Computed values

Within r2SCAN+rVV10, the reaction B-O + HF → B-F + H-O of one molecule with one B-O bond in borosilicate glass with four B to 15 Si (modelled as Si30B8O72) (at one 1.36 Å bond picked as typical, with the attacked B bonded to 3 O, and the leaving O to 1 B and 1 Si at an angle of 145° to the bond, in the product) (remark: the glass is a bond-switching model; the attacked bond doesn't fully break) is found to have a Bader charge of the attacked B of 2.46 e, a Bader charge of the leaving O of -1.46 e, a Bader charge of the molecule's F of -0.86 e and a Bader charge of the transferred H of 0.67 e. The reaction B-O + H2 → B-H + H-O of one molecule with one B-O bond in Si28B6P4O75 model of BPSG with three B and two P for every 14 Si (one typical site, bond length 1.35 Å, attacked B bound to 3 O, leaving O bound to 1 B and 1 Si with a bond angle of 149°, in the transition state) was studied in r2SCAN+rVV10 (remark: the glass is a bond-switching model; the attacked bond doesn't fully break), where its Bader charge of the attacked B equals 2.37 e, its Bader charge of the leaving O equals -1.52 e, its Bader charge of the molecule's attacking H equals -0.53 e and its Bader charge of the transferred H equals 0.51 e. The reaction B-N + HF → B-F + H-N of one molecule with one B-N bond in a-SiBCN (8 at.% H, Si28B24N54C8H10 supercell) (at the top of the reaction barrier for one typical 1.43 Å bond, first shell of the attacked B: 3 N, of the leaving N: 3 B at 111° and 123° to the bond) was studied in r2SCAN+rVV10 (remark: the glass is a bond-switching model; the attacked bond doesn't fully break), where its Bader charge of the attacked B equals 2.29 e, its Bader charge of the leaving N equals -2.17 e, its Bader charge of the molecule's F equals -0.77 e and its Bader charge of the transferred H equals 0.60 e. Within r2SCAN+rVV10, the reaction B-N + HF → B-F + H-N of one molecule with one B-N bond in amorphous sp²-BN (post-reaction structure, one 1.48 Å bond selected for a low transition state, 3 N on the attacked B, 3 B on the leaving N, angles to that bond at N of 102° and 143°) (remark: the glass is a bond-switching model; other bonds change too) is found to have a Bader charge of the attacked B of 2.34 e, a Bader charge of the leaving N of -1.93 e, a Bader charge of the molecule's F of -0.85 e and a Bader charge of the transferred H of 0.41 e.